At the PBE level, ThCr2Si2-type SrPd2Sb2 (I4/mmm) shows a density of states within about 0.2 eV of the Fermi energy of 0.390 states/eV per atom.
According to vdW-DF2, NTc (Pm-3m) has a density of states within about 0.2 eV of the Fermi energy of 0.745 states/eV per atom and a ΔE relative to the NiAs-type structure of -174.4 meV per atom.